Simulation summary

[r2SCAN + Landauer transport] the Σ3 (110)/(114)[1-10] asymmetric tilt grain boundary in bcc Nb (remark: this method missed its lab check): areal resistance = 0.559 fΩ m², mean electron reflection probability for incidence from the (110) grain = 50.7 %, mean electron reflection probability for incidence from the (114) grain = 52.2 %, Landauer–Büttiker conductance per unit area = 0.9200 ×10¹⁵ S/m²
[rev-vdW-DF2] one Fe atom on free-standing monolayer 1H-TaS2 with one Ta vacancy, where it lands (remark: the same calculation in r2SCAN+rVV10 missed its lab check): atom-to-midplane distance of the sheet = 0.00 Å
[r2SCAN+rVV10] α-cristobalite SiO2(101) with 4.9 Si-H per nm², etch step (*O)3SiH + HF(g) + NH3(g) → (*O)2SiHF + *OH + NH3(g) (HF breaking the Si-O back bond, with NH3 as the proton's relay), 1.63 nm² cell (remark: the saddle covers only a later part of the step): lower bound on the wavenumber of the unstable (imaginary) mode at the TS = 281 cm-1
[r2SCAN+rVV10 on r2SCAN geometries] interstitially incorporated Cu in amorphous TeO2, charge +1, mean over cells (remark: not checked against measurements; a learned potential made the glass): E_m for migration 10 Å away from the lowest-energy site = 0.93 eV
[r2SCAN+rVV10] amorphous SiCN:H dielectric whose H atomic fraction is 39% (represented by Si36N22C28H54), reaction Si-H + HBr → Si-Br + H2 of one molecule with one Si-H bond, at one 1.49 Å bond picked for a low product, with the attacked Si bonded to 1 H and 3 N, and the leaving H to 1 Si (remark: the glass is a bond-switching model): ZPE correction to the energy of the reactant complex (relative to the isolated molecule and pristine glass) = 0.04 eV, zero-point vibrational energy correction to ΔE_rxn (from the separated molecule and glass, by-product taken out to the gas phase) = -0.10 eV
[r2SCAN-D4/SMD//B3LYP-D4] oxidation of the Si-Si bond in the silicon cluster model Si(SiH3)F2-SiH3 by aqueous H2O2/HF, 3 further explicit waters, etchant at 1 mol/L, its parts already together, multistep oxidation (remark: this method missed its lab check; the change with temperature is unreliable): log10(k_Eyring/s⁻¹) per bond at 80 °C with 1 mol/L pre-associated etchant = 7.2
[rev-vdW-DF2] Ti(CH3CH(CH3)O)3(CH3C(CH3)O) adsorbed on Al-terminated Al3Ti(110): d_max(C-O) within the adsorbate = 1.50 Å
[r2SCAN+rVV10//rev-vdW-DF2] CH2CH* fragmentation step giving CH2* + CH* on an Al3Sc(111) slab with an Al/Sc mixed termination (remark: not checked against measurements): reaction energy with each species adsorbed separately = -0.48 eV
[LAK ΔSCF on r2SCAN geometries] Ti3AlC(001)/m-HfO2(001)/Ti3AlC(001) MIM structure, added O atom (bonded to 6 Ti at 2.02 to 2.11 Å; 2.1 Å into the electrode from the electrode's outer plane) at O on C's site (2.1 Å into the electrode from the electrode's outer plane) in a stack (remark: atoms' shifts narrowly missed their lab check; one small model of the interface; the stack's own moments are left out; the shift's zero is unsure by a few tenths of an eV; includes this model's interface dipole): ΔBE(O 1s) vs. the defect-free m-HfO2(001) mean at 3–5.5 Å from the metal = 0.56 eV
[B3LYP-D4/C-PCM] Sn–O bond cleavage in Sn(OH)3-OSn(OH)3 (a cluster model of SnO2) by F⁻ in aqueous solution, 3 further explicit waters, etchant at 1 mol/L, a path on which the metal first binds the new group (remark: this method missed its lab check; another path, with a much lower barrier, may be taken instead; the metal has fewer neighbors than in many solids, so may react far more easily than its film; the metal may hold too few waters; ωB97M-V's barriers on metals are below measured ones; forms with a further bridge, which can be much lower, were left out): Gibbs free energy increase at 25 °C between the two points that define the ωB97M-V barrier = 41.5 kJ mol⁻¹
[DFT-HSE06] free-standing SnO monolayer with F at the O site (remark: such values missed their lab check): (+/0) donor level above the valence band = 2.37 eV, donor ionization energy (+/0) = 1.62 eV, Fermi-level position of the +1/0 charge-state transition, with the vacuum level as zero = -3.73 eV, acceptor ionization energy (0/−) = 2.97 eV, (0/−) acceptor level below the conduction band = 1.02 eV, Fermi-level position of the 0/-1 charge-state transition, with the vacuum level as zero = -3.13 eV
[r2SCAN+rVV10] clean AlAs(110), reaction Al(CH3)3(g) → Al(CH3)2* + CH3* (dissociative adsorption; Al(CH3)2 goes to the As atom and CH3 to the Al atom) at two bonded surface atoms (bare Al and bare As), 1.36 nm² cell (remark: this method missed its lab check on barriers): ΔE‡ (from the adsorbed state) = 0.36 eV, E_TS − E(separated reactants) = -1.32 eV, reverse barrier height E_b,rev = 0.26 eV, overall activation energy, largest rise from any state to a later one = 0.36 eV
[rev-vdW-DF2] ZrSi2(021) slab with one Mo atom substituted at the Zr site 4.6 Å below its Si-terminated surface, axes c < a < b (remark: this method missed its lab check on pure metals): substitution energy E_sub (Mo on the Zr site, elemental solid reference states) = 1.87 eV
[ωB97M-V//ωB97X-D3(BJ)] the gas-phase ion-pair formation e⁻ + ZrCl3I → ZrCl3⁺ + I⁻ + e⁻ (remark: not checked against measurements): thermodynamic energy threshold E_thr at 0 K = 8.21 eV
[a collision-limit estimate on CCSD(T)//PBE0-D3(BJ)] gas-phase reaction Al(CF3)Cl2 → Al(CF3)Cl + Cl (remark: not checked against measurements): log₁₀ of the upper-bound high-pressure-limit rate coefficient in s⁻¹ at 200 °C = -36.5, log₁₀ of the upper-bound high-pressure-limit rate coefficient in s⁻¹ at 300 °C = -27.2, log₁₀ of the upper-bound high-pressure-limit rate coefficient in s⁻¹ at 400 °C = -20.7
[rev-vdW-DF2//r2SCAN+rVV10] non-crystalline Si3N4 with 4.3 surface NH2 and 4.3 surface NH per square nanometer, reaction N-[C3H7Cl2Si]* + HfCp(NMe2)3 → N-Hf(C5H5)(NMe2)2* + [C3H7Cl2Si]NMe2 (HfCp(NMe2)3 = (cyclopentadienyl)tris(dimethylamido)hafnium) at a full inhibitor layer of trichloro(propyl)silane (bound by Si(nPr)Cl3 + H* → SiC3H7Cl2* + HCl; 2.6 per nm²), 1.16 nm² cell (remark: not checked against measurements; from a constrained structure, not a true saddle; its edge-sharing tetrahedra may be unusually reactive; one patch of a glass that a learned potential made; the slab has a lower form): energy of the transition state with respect to the separated reactants = 6.50 eV, barrier height measured from the adsorbed state = 7.19 eV